Calculated properties

BeCdHgTe3 [Cm] | DFT (PBEsol) | transverse speed of sound in a polycrystal 1.717 km/s | elastic Debye temperature 185.0 K
orthorhombic Ca4Pd4AsP3 [Fmm2] | PET-OMat-S (machine-learned potential) | transverse speed of sound in a polycrystal 2.199 km/s | elastic Debye temperature 267.4 K
rhombohedral BeZn3SeS3 [R3m] | DFT (r2SCAN) | transverse speed of sound in a polycrystal 3.089 km/s | elastic Debye temperature 384.7 K
Pb4SnSe3TeS [Pm] | PET-OMAD-S (machine-learned potential) | transverse speed of sound in a polycrystal 1.484 km/s | elastic Debye temperature 161.3 K
TlAuI6 [C2/m] | DFT (PBEsol) | transverse speed of sound in a polycrystal 0.959 km/s | elastic Debye temperature 94.35 K
monoclinic Ir10CoNi [Cm] | PET-OMat-S (machine-learned potential) | transverse speed of sound in a polycrystal 2.454 km/s | elastic Debye temperature 339.0 K
orthorhombic Hg4Sn2SiGeAs8 [Amm2] | PET-MAD-S 1.6 (machine-learned potential) | transverse speed of sound in a polycrystal 1.928 km/s | elastic Debye temperature 215.2 K
tetragonal Ti6NbVCo8 [I4/mmm] | PET-OMat-S (machine-learned potential) | transverse speed of sound in a polycrystal 2.886 km/s | elastic Debye temperature 406.8 K